Al5 P2 Sb3 (C2, No. 5) by HSE12s+SOC → calculated bandgap 1.59 eV
NiAs-type magnesium monosulfide (P6₃/mmc, No. 194) by vdW-DF-C09 → calculated bandgap 3.35 eV
Pb1 S1 Se4 Zn4 (R3m, No. 160) by r2SCAN → calculated bandgap 0.64 eV
Hf1 Pd1 Si1 (C2/m, No. 12) by SOGGA → calculated bandgap 0.00 eV
Ga2Al5P4Sb3 (R3m) by r²SCAN+SOC → calculated bandgap 0.00 eV
Al2SeSCl2 (P-1) by HSE06+D3 → calculated bandgap 4.75 eV
Cd1 I6 Sr2 (C2/m, No. 12) by HSE06 → calculated bandgap 3.30 eV
chalcopyrite ZnSnP2 (I-42d) by B3LYP → calculated bandgap 1.65 eV [lab value: band gap 1.6 eV (chalcopyrite, direct, approximate value)]
BaCdTiSe4 (P4/nbm) by DD-r²SCANH → calculated bandgap 3.07 eV
Co2 Ga1 Hf1 (P4/mmm, No. 123), +3% equibiaxial strain in (001), other strain components zero by HSE06 → calculated bandgap 0.00 eV
Ca4 Cd1 Mg1 Pd4 (C2/m, No. 12) by optB86b-vdW → calculated bandgap 0.00 eV
Ra2MgF6 (I4/mmm) by rSCAN → calculated bandgap 7.29 eV
In3 O6 Sc1 (R3, No. 146) by HLE16 → calculated bandgap 3.20 eV
Cs2 K1 P1 (Fm3̄m, No. 225) by r2SCAN → calculated bandgap 0.87 eV
Sb1 V3 (Pm3̄n, No. 223), in the V₃Ge lattice by HSE06 → calculated bandgap 0.00 eV [lab value: unstrained Sb1 V3 (A15, Pm-3n): band gap 0 eV (a metal, no gap)]
Pt3 Ru1 (Cmmm, No. 65) by PBEsol → calculated bandgap 0.00 eV